DFT results

Formula  Case  Theory  Remark  Initial-state chemical shift of the O 1s binding energy from its mean in the defect-free film [eV]  Initial-state O 1s core-level binding energy shift relative to the same atom in the defect-free structure [eV]
low-density a-InGaZnO4 (ρ = 4.75 g/cm³)  O atom (bonded to 2 In, 1 Ga and 1 Zn; 2.81 Å from the defect) at interstitial H (charge -1; as H on metal; nearest metals Ga at 1.6 Å, In at 2.9 Å, Zn at 2.9 Å, In at 3.1 Å and Zn at 3.1 Å)  r²SCAN  not checked against measurements; a learned potential made the glass; the structure isn't a minimum in HSE06; usually not the lowest form at this charge; includes a lasting rearrangement of the glass; without the cell's charged background, about 0.2 eV higher per unit of positive charge; with the core hole its sign may differ  0.02  -0.17